Simulation summary

compound & space group & case & method & remark & result \\
\hline
near-interface O interstitial at HfO$_2$ on GaN(0001) & - & 5.4 Å into the GaN from interface 2, the N face, (000-1), of GaN against HfO2, bonded to 4 Ga at charge +2, bonded to 2 Ga + 1 N at charge 0, Fermi level at the VBM of GaN, against O2 molecules & HISS & one site in one model; not checked against measurements & E^f (q = 0) 1.63 eV \\
β-Ga$_2$O$_3$ & - & substitutional Cd impurity at the Ga site, charge +1, spin 1, on the Ga site with 6 O at a mean 2.00 Å, about Cs symmetry, nucleus: O with 2 Ga at 1.88 to 2.01 Å and 1 Cd at 2.17 Å, with the most spin, mean of 2 alike & DD-PBE0 on HSE06 geometries & - & isotropic hyperfine parameter a for ¹⁷O -16.4 MHz; A$_{dip}$(¹⁷O) (A∥ = A$_{iso}$ + 2A_dip) -41.5 MHz; ¹⁷O quadrupolar coupling constant C$_Q$ -9.51 MHz; Voronoi spin population of the atom 0.519 electrons \\
gas-phase dissociative ionization e⁻ + LaEt3 → LaEt2 + C2H5⁺ + 2 e⁻ & - & - & PBE0-D3(BJ)//ωB97X-D3(BJ) & not checked against measurements & thermodynamic threshold (T = 0 K) 10.77 eV \\
amorphous Al$_2$O$_3$ with 7.2 OH groups/nm² & - & C atom (bonded to H, 2 C and Mg; one of 2 alike) of adsorbed MgCp2 (with a ligand detached from its metal), 0.90 nm⁻² coverage & r2SCAN on r2SCAN+rVV10 geometries & one small patch, and a learned potential made the glass; the surface is metastable, as it has a lower form; partly dissociated, with a bond stretched by over 18%; a bond of the surface opens & Bader atomic charge q(C) in the electronic ground state -0.27 e; Bader atomic charge q(C) in the core-hole final state, hole charge counted -1.30 e; core-hole-induced increase in the adsorbate's Bader electron count (overestimates CT) 0.11; max–min spread in initial-state C 1s chemical shifts among like atoms 0.08 eV \\
CuAu-I ordered GaInAs$_2$ & - & pair made of an As vacancy and a substitutional Si impurity at the Ga site, In and Ga in alternate (001) planes (the real alloy is mostly random), charge 0, Cs symmetry, local vibrational mode: the 3rd highest of 3 & PBEsol at r2SCAN's lattice & may lie within the host's longitudinal optical band & harmonic wavenumber for a supercell of 64 lattice sites with single-k-point sampling 269 cm⁻¹ \\
amorphous ternary oxide containing indium and zinc in a mole ratio of 1 to 5 & - & Zn atom (bonded to 5 O; 3.47 Å from the defect) at interstitial H (charge -1; as H on metal; nearest metals Zn at 1.7 Å, In at 1.9 Å, Zn at 2.7 Å, Zn at 2.8 Å and Zn at 3.0 Å) & DFT-r2SCAN & such values missed their lab check; a learned potential made the glass; usually not the lowest form at this charge; includes a lasting rearrangement of the glass; the sign means little, as η is near 1 & ⁶⁷Zn NMR quadrupolar coupling parameter C_Q -11.8 MHz; EFG asymmetry parameter η 0.90 \\
single indium atom on the (100) face of molybdenum & - & - & r2SCAN+rVV10 & this method missed its lab check on metal adatoms; the slab's magnetism may be an artefact & E$_{ads}$ (vs. isolated atom, negative = bound) -3.940 eV \\
reaction Ru(chd)(CO)3* → Ru(chd)(CO)2* + CO* on Ru(10-15) precovered with 5.9 O per nm² & - & 1.69 nm² cell, chd: 1,3-cyclohexadiene & rev-vdW-DF2 & this method missed its lab check on clean surfaces' barriers; the layer rearranges into a higher form than its reference, and a lower one may exist; the search may have missed a lower arrangement of the layer & apparent activation barrier, referenced to the gas-phase reactant -2.47 eV \\
amorphous In-Ga-Zn-O (In:Ga:Zn = 1:4:1) & - & O atom (bonded to 3 Ga; 3.99 Å from the defect) at an O vacancy (charge +2; the missing O was bonded to 3 Ga; nearest metals Ga at 1.6 Å, Ga at 2.3 Å, Ga at 3.0 Å, Ga at 3.2 Å and Ga at 3.3 Å) & LAK on r2SCAN geometries & such values missed their lab check; a learned potential made the glass; includes a lasting rearrangement of the glass & ¹⁷O QCC (C_Q) -2.75 MHz \\
the gas-phase protolysis RhF5I + HI → RhF4I2 + HF & - & - & ωB97M-V//ωB97X-D3(BJ) & this method missed its lab check on activation energies; spin-contaminated; a ground state's spin is unsure; a far lower saddle may exist & quartet-path enthalpy barrier at 298 K measured from the separated reactants -107.5 kJ/mol \\
reaction Mo(N(CH3)2)4* → Mo(CH3NCH2)(N(CH3)2)3* + H* on Mo/Si-terminated tetragonal MoSi2(110) & - & - & rev-vdW-DF2 & this method missed its lab check & E$_a$ from the adsorbed reactant 0.60 eV; apparent activation barrier, referenced to the gas-phase reactant -3.55 eV \\
O atom adsorbed on the Al-terminated NiAl(100) surface & - & - & rev-vdW-DF2 & - & net adsorbate charge (Bader partitioning of the electron density) -1.65 e; Δφ on adsorption at 1.0 nm² per adsorbate 0.20 eV; ω$_{max}$ of the adsorbate (harmonic) 557 cm⁻¹ \\
α-cristobalite SiO2(101) with 4.9 single silanols per nm² & - & N atom (in C7H17HfN2O2; bonded to 2 C and Hf; one of 2 alike) of the adsorbed product of the step O-Hf(NEtMe)3* + HCOOH → O-Hf(NEtMe)2(O2CH)* + HNEtMe (earlier: Hf(NEtMe)4 binds at O-H and loses NEtMe as HNEtMe), coverage 0.61 per nm² & r2SCAN on r2SCAN+rVV10 geometries & the product may have lower forms & Bader atomic charge q(N) in the electronic ground state -1.26 e; Bader atomic charge q(N) in the core-hole final state, hole charge counted -1.18 e; core-hole-induced increase in the adsorbate's Bader electron count (overestimates CT) 0.12 \\
alpha-GaN & - & pair made of a substitutional Fe impurity at the Ga site and a substitutional B impurity at the Ga site, lowest-energy configuration for each charge state & DFT-HSE06 & not checked against measurements & hydrostatic strain-induced shift in formation energy for charge state q = 0 at ΔV/V = -1.5% -239 meV; hydrostatic strain-induced shift in formation energy for charge state q = 0 at ΔV/V = +1.5% 229 meV; formation enthalpy change of the defect in charge state 0 with -2% equibiaxial strain in the (001) plane -493 meV; formation enthalpy change of the defect in charge state 0 with +2% equibiaxial strain in the (001) plane 427 meV; change in defect formation energy at -1% strain under uniaxial stress along [100] for charge state 0, most favorable orientation -85 meV; change in defect formation energy at +1% strain under uniaxial stress along [100] for charge state 0, most favorable orientation 67 meV \\
monoclinic ZrO2 & P21/c & Mg on Zr's site next to a vacancy of O, charge -1, spin 1/2, on the O site with 3 Zr at a mean 2.09 Å, about C1 symmetry, nucleus: O with 4 Zr at 2.12 to 2.27 Å, 4.95 Å from the atom with the most spin & DFT-HSE06 & - & principal component of A(¹⁷O) with the smallest absolute value -5.28 MHz; ¹⁷O A-tensor eigenvalue of intermediate magnitude -5.43 MHz; ¹⁷O A-tensor eigenvalue of largest magnitude -8.73 MHz; core spin-polarisation contribution to A$_{iso}$(¹⁷O) 0.54 MHz \\
hydroxylated bixbyite In$_2$O$_3$(111) surface with 3.4 bridging OH groups per nm² & - & O atom (in C2H3O2; bonded to C, and to In of the surface; accepting an H bond from O) of reacted acetic acid (split into C2H3O2 (on In) and H (on O)), 0.56 nm⁻² coverage & HSE06 ΔSCF on r2SCAN+rVV10 geometries & not checked against measurements; other products may be lower & O 1s core-level shift (CLS) from the line of O bound to C in gas-phase AcOH -1.85 eV \\
amorphous ternary oxide containing indium and gallium in a mole ratio of 1 to 5 & - & In atom (with a share of the trapped electrons; neighbours O at 2.07, 2.18, 2.23 and 2.50 Å; nearest metal Ga at 2.60 Å; 3.67 Å from the defect) at interstitial H (charge -1; as a hydroxyl; nearest metals Ga at 2.6 Å, In at 2.7 Å, Ga at 2.8 Å, Ga at 2.9 Å and Ga at 3.2 Å) & HSE06 ΔSCF on r2SCAN geometries & not checked against measurements; a learned potential made the glass; metals trap two of the electrons, and in HSE06 such forms are almost never as stable as charge +1; includes a lasting rearrangement of the glass; without the cell's charged background, about 0.2 eV higher per unit of positive charge & ΔE$_B$(In 3d) with respect to the pristine-film In average -0.40 eV \\
a regular As-As bond with added H near the interface of Al2O3 on As-terminated In0.5Ga0.5As(001) & - & 1.2 Å into the In0.5Ga0.5As from interface 2, the lower As-terminated (001) face of In0.5Ga0.5As against Al2O3 & HISS & one site in one model; shallow levels aren't counted; the passivant doesn't stay bonded at the defect; includes a wider rearrangement of the stack & stable defect charge at E$_F$ − E$_V$ = 0, with E$_V$ that of In$_{0.5}$Ga$_{0.5}$As 1 e; equilibrium charge state with E$_F$ at the conduction band edge of In$_{0.5}$Ga$_{0.5}$As -1 e \\
zinc-blende SiGe & F-43m & Nb on Si's site, an ordered alloy, charge -1, spin 1, about Td symmetry, nucleus: Ge with 3 Si at 2.38 Å and 1 Nb at 2.53 Å, 2.53 Å from the atom with the most spin, mean of 4 alike & r2SCAN on HSE06 geometries & - & Voronoi spin population of the atom 0.029 electrons \\
an extra Ru atom in amorphous CaMgSi2O6 & - & charge 0, mean over cells' lowest sites & DFT-r2SCAN & not checked against measurements; a learned potential made the glass & E$_{sol}$ (ref. bulk Ru) 3.91 eV; incorporation energy relative to an isolated Ru atom -2.36 eV \\
SiH$_3$N(CH$_3$)$_2$* → SiH$_2$N(CH$_3$)$_2$* + H* on Co/Si-terminated CoSi(100) with 4.3 preadsorbed PF$_3$ per nm² & - & surface cell area 1.17 nm² & rev-vdW-DF2 & - & stretched Si-H bond length in the TS geometry (bond breaking) 2.00 angstrom; imaginary frequency of the transition state (magnitude, rigid slab) 80 cm⁻¹; q$_{ads}$(TS), net Bader charge -0.01 e; ΔZPE‡ (forward) -0.05 eV \\
zinc blende BN & - & pair made of a B vacancy and a substitutional C impurity at the N site, 0 charge state, spin-1, near-C_3v symmetry & DD-PBE0 on HSE06 geometries & - & combined contribution of all boron atoms to the net spin magnetisation -0.03 electrons; combined contribution of all carbon atoms to the net spin magnetisation -0.08 electrons; combined contribution of all nitrogen atoms to the net spin magnetisation 2.11 electrons \\
amorphous InGaZnO4 of low density (4.75 g/cm³) & - & In atom (bonded to 5 O; 3.76 Å from the defect) at two interstitial H from a split H2 (charge 0; as one H on metal and a hydroxyl; the metals nearest to either H are Zn at 1.9 Å, In at 1.9 Å, Ga at 2.4 Å, In at 2.5 Å and Zn at 3.2 Å) & LAK on r2SCAN geometries & such values missed their lab check, which had only other elements; a learned potential made the glass & C_Q(¹¹⁵In) -174 MHz \\
ZnF2(110) & - & reaction Zn* + NMe3(g) → Zn(NMe3)* at a top Zn atom (originally bonded to 5 F), 1.65 nm² cell & ωB97M-V//r2SCAN+rVV10 & not checked against measurements & reaction energy of the ligand uptake step -1.71 eV \\
reaction Ti(CH3)2Cp2* → Ti(CH3)2(Cp)* + (Cp)* on Si-terminated TiSi(210) (axes b < c < a) & - & - & harmonic transition-state theory on optB88-vdW//rev-vdW-DF2 & the same calculation in rev-vdW-DF2 missed its lab check on barriers; DFT didn't follow the whole path; the saddle is mainly another motion than the bond's breaking & log10 of the forward rate constant in s⁻¹ at 200 °C 0.0; log10 of the forward rate constant in s⁻¹ at 300 °C 2.3; log10 of the forward rate constant in s⁻¹ at 400 °C 3.9; log₁₀(k_−1/s⁻¹), reverse step, per site with θ = 1 for each reacting adsorbate, T = 300 °C -6.3; log10 of the reactive sticking probability at 300 °C -5.5 \\
MoP & P-6m2 & interstitial Na & optB86b-vdW on r2SCAN geometries & not checked against measurements & dissolution energy of Na, referenced to bulk Na 7.40 eV \\
single titanium atom on the (100) face of palladium & - & - & transition-state theory on PBEsol & the same calculation in r2SCAN+rVV10 missed its lab check on barriers; the adatom is metastable, as it's lower once it enters or rearranges the surface & per-path rate constant for hopping in the lowest-barrier direction at 25 °C 1.7e-10 s⁻¹; per-path rate constant for hopping in the lowest-barrier direction at 100 °C 5.3e-06 s⁻¹; per-path rate constant for hopping in the lowest-barrier direction at 250 °C 0.70 s⁻¹; per-path rate constant for hopping in the lowest-barrier direction at 400 °C 490 s⁻¹ \\
reaction of adsorbed CoH with adsorbed H to give adsorbed Co and adsorbed H$_2$ on the Co/Si-terminated (110) surface of CoSi$_2$ & - & - & r2SCAN+rVV10//rev-vdW-DF2 & the same calculation in rev-vdW-DF2 missed its lab check; only an estimate, as no saddle converged & E$_{act}$ vs. separately adsorbed reactants 0.41 eV \\
Si(110) with a monolayer of F (one on each outermost Si atom) & - & etch step (*Si)(*SiF)2SiF + Cl2(g) → (*Si)(*SiF)SiClF + *SiClF (Cl2 breaking the Si-Si chain bond), 1.25 nm² surface cell & r2SCAN+rVV10 & its k-points omit Γ, so the gap may be too wide & energy of the highest occupied state of the initial slab, referenced to vacuum -7.01 eV; lowest unoccupied level of the slab relative to the vacuum level before reaction -5.02 eV; position of the slab's highest occupied electronic level after the step and loss of any gaseous product (vacuum level set to zero) -6.95 eV; E$_{LUMO}$ − E$_{vac}$ of the slab (after the step, any gaseous product desorbed) -4.96 eV \\
tetragonal rutile SnO$_2$ & - & substitutional C impurity at the O site, M$_{tot}$ = 1 μ_B at q = +3, M$_{tot}$ = 0 μ_B at q = +2 & DD-r2SCAN & it has rearranged away from the named sites; the same atoms are lower as another defect & mass-weighted atomic displacement between the relaxed +3 and +2 charge states 10.51 amu^½ Å; maximum ionic displacement between the +3 and +2 charge states 0.76 angstrom \\
Ti/Rh(111) (single adatom, 1.5% biaxial tensile strain) & - & - & r2SCAN+rVV10 & this method missed its lab check on metal adatoms; the slab's magnetism may be an artefact & E$_{ads}$ (vs. isolated atom, negative = bound) -6.273 eV \\
NbN & P-6m2 & In migration by the vacancy mechanism, on Nb's site, paired with a vacancy of Nb, rich limits set by the pure elements or spontaneous vacancies, ignoring other compounds & PBEsol on r2SCAN geometries & the same calculation in r2SCAN missed its lab check; diffusion in real samples may be far faster & Q with thermal equilibrium vacancies (Nb-rich limit) 6.36 eV; Q with thermal equilibrium vacancies (N-rich limit) 3.70 eV \\